First-principles data

At the r²SCAN+rVV10 level, LaMgGaTe$_4$ (I222, #23) shows a net spin moment of 0.00 Bohr magnetons per atom. At the DFT-r2SCAN level, Ni$_2$Cu$_3$ (R$\bar{3}$m, #166) (remark: the magnetic order is undecided) shows a net spin moment of 0.00 Bohr magnetons per atom. According to r²SCAN+rVV10, Sc3Se3S (Cm) has a net spin moment of 0.00 Bohr magnetons per atom. At the DFT-r2SCAN level, Li2B3O4N (Pm) shows a net spin moment of 0.00 Bohr magnetons per atom.